First-principles data

monoclinic BaSiP$_{2}$O$_{8}$ [C2/m]; MACE-MPA-0 (machine-learned potential); softest optical mode frequency at q = 0 (negative if unstable) 69.74 cm^-1
cubic TiRh$_{7}$ [Fm-3m], (001) biaxial strain, ε = +1%; PET-MAD-S 1.6 (machine-learned potential); softest optical mode frequency at q = 0 (negative if unstable) 98.69 cm^-1
cubic ordered KBaAs$_{0.25}$P$_{0.75}$ [P-43m]; PBEsol; volume 36.3 A^3/atom
Ga2AlP2As [P3m1], +3.6% biaxial strain in the (0001) plane; PBEsol; computed minimum vertical band gap 0.743 eV